Simulation summary

| crystal | symmetry | system | theory | result | experiment |
|---|---|---|---|---|---|
| ZrPtZn | Cmcm, no. 63 | (0 0 1) face | DFT (r2SCAN) | adsorption energy of whole H2O in r2SCAN -1.02 eV | - |
| Y2P4O13 | C2/c, no. 15 | - | hybrid DFT (HSE06) | theoretical least direct gap 7.49 eV | - |
| TiSe5 | Cmcm | - | r2SCAN+D4 | volume 24.6 Å³/atom | - |
| L12 ScAl3 | Pm-3m | - | DFT (r2SCAN) | density 3.07 g/cm³; energy above competing phases -81 meV/atom; cohesive energy 4.18 eV/atom; states at Fermi level 0.30 per eV per atom | density 3.032 g/cm³ (X-ray density) |